## hydroxylated α-cristobalite SiO2(101) (single silanols, 4.9 OH/nm²), C atom (in C10H12HfLaO3; bonded to H, 2 C and La; one of 10 alike) of the adsorbed product of the step Hf-O-H* + LaCp3 → Hf-O-La(C5H5)2* + CpH (earlier: HfCl4 binds at O-H and loses Cl as HCl, then H2O replaces the grafted group's Cl with OH, releasing HCl (three times)), surface concentration Γ = 0.61 nm⁻²
HSE06 ΔSCF on r²SCAN+rVV10 geometries results
remark: not checked against measurements; the product may have lower forms; less sure, as electrons probably drifted into a level that the hole pulls down
core-level C 1s binding-energy shift (relative to C bonded to H, 2 C and La in gaseous LaCp3): 0.08 eV

## hydroxylated (-111) surface of monoclinic HfO2 with 2.3 terminal and 2.3 bridging OH groups per nm², C atom (in C9H24HfN3O3; bonded to 3 H and N; one of 3 alike) of the adsorbed product of the step O-Hf(NEtMe)3* + O3 → O-Hf(NEtMe)2(NMeCHMe-OOOH)* (earlier: Hf(NEtMe)4 binds at O-H and loses NEtMe as HNEtMe), surface concentration Γ = 0.76 nm⁻²
PBEsol ΔSCF on r²SCAN+rVV10 geometries results
remark: not checked against measurements; the product may have lower forms
core-level C 1s binding-energy shift (relative to C bonded to 3 H and N in gaseous Hf(NEtMe)4, a mean over 4 such atoms): 0.00 eV